Calculated properties

Ti2N (P42/mnm), Cl trapped at a vacancy of Ti, Cl next to 5 Ti and 4 N
functional: r2SCAN+rVV10 on rescaled r2SCAN geometries
remark: not checked against measurements; the lowest interstitial has a host atom off its site, which may take a high barrier to reach; in the undisturbed crystal it would dissolve less, bind to vacancies more strongly and perhaps move faster
Eb of interstitial Cl to the vacancy (no ZPE, Eb > 0 for attraction): 2.58 eV
Cl–vacancy binding energy (relative to interstitial Cl, positive for attraction, with r2SCAN ZPE correction): 2.60 eV